{"compound": "infinite-layer LaNiO2", "method": "r²SCAN", "near-Fermi-level density of states (DOS, window half-width ≈ 0.4 eV) [states/eV per atom]": 0.131, "spin polarisation of the electronic states near the Fermi level [%]": 50.85, "largest on-site spin moment [μB]": 0.921}
{"compound": "HfWS4(100)", "space_group": "P21, #4", "system": "slab thickness = 11.3 Å", "method": "r²SCAN", "remark": "doubtful: it includes the strain energy of another functional's geometry", "surface energy σ [J/m²]": 0.63}
{"compound": "Ca5Mg4Y", "space_group": "P4/mmm", "system": "(101) surface, 11.4 Å film", "method": "GGA-PBEsol", "computed bandgap [eV]": 0.00}
{"compound": "In3GaAl2Sb6", "space_group": "P2", "system": "neutral In vacancy (site 1 of 2), 24-atom cell", "method": "r²SCAN", "average outward displacement of the defect's nearest neighbors [Å]": -0.247, "maximum atomic displacement in the host lattice [Å]": 0.366}
{"compound": "InGa2Sb3(110)", "space_group": "Cmc21, #36", "system": "slab thickness = 13.0 Å", "method": "HSE", "computed bandgap [eV]": 1.26}
{"compound": "RbCrS2O8", "space_group": "P-3, #147", "system": "Se_S center, site fraction 1/6", "method": "HSE", "cell parameter a [Å]": 4.858, "unit cell dimension c [Å]": 8.606, "⟨d⟩ from the doped site to its 4 NNs [Å]": 1.633, "ΔV_atom/V_atom [%]": 1.755}
{"compound": "V2MoFe(110)", "space_group": "Fm-3m, #225", "system": "slab thickness = 6.2 Å", "method": "r²SCAN", "surface energy σ [J/m²]": 3.15}
{"compound": "La5Pt2", "space_group": "C2/c", "system": "(001) surface, 7.2 Å film", "method": "WC", "remark": "doubtful: it includes the strain energy of another functional's geometry", "surface energy σ [J/m²]": 1.11}
{"compound": "NiSeO3", "space_group": "Pnma, #62", "system": "Vac_O^× center (3-fold site), simulation box of 40 atoms", "method": "PBEsol+DMFT", "remark": "not the ground state", "max. long-lived d moment (PM state) [μB]": 1.893, "largest instantaneous d-shell magnetic moment [μB]": 1.923}
{"compound": "BaVF6", "space_group": "R-3m", "method": "HSE", "computed electronic gap between occupied and empty levels [eV]": 3.251, "largest on-site spin moment [μB]": 0.837}
{"compound": "Pb4AsI5", "space_group": "P-1, #2", "system": "Vac_Pb^× center (next to 1 As and 5 I), simulation box of 30 atoms", "method": "HSE", "computed largest E_g near the Fermi energy [eV]": 1.077, "computed electronic gap between occupied and empty levels [eV]": 0.000}
{"compound": "Fe4Pt3Ni(110)", "space_group": "P4/mmm, #123", "system": "slab thickness = 7.5 Å", "method": "GGA-PBEsol", "⟨d_NN⟩ [Å]": 2.525, "slab thickness between the outermost nuclei [Å]": 5.683, "minimum interatomic distance [Å]": 2.355}
{"compound": "Ta4IrCo(101)", "space_group": "P4/mcc, #124", "system": "slab thickness = 5.9 Å", "method": "r²SCAN", "near-Fermi-level density of states (DOS, window half-width ≈ 0.2 eV) [states/eV per atom]": 1.002}
{"compound": "VBiO3(100)", "space_group": "Pnma, #62", "system": "slab thickness = 5.6 Å", "method": "PET-OMat-S (machine-learned potential)", "surface energy σ [J/m²]": 0.78}
{"compound": "TiNb2Sb", "space_group": "P42/mmc", "method": "r2SCAN+SOC", "near-Fermi-level density of states (DOS, window half-width ≈ 0.4 eV) [states/eV per atom]": 1.013}
{"compound": "La2Cu2Ga(101)", "space_group": "P4/mbm, #127", "system": "slab thickness = 5.2 Å", "method": "N12", "remark": "doubtful", "near-Fermi-level density of states (DOS, window half-width ≈ 0.2 eV) [states/eV per atom]": 0.927}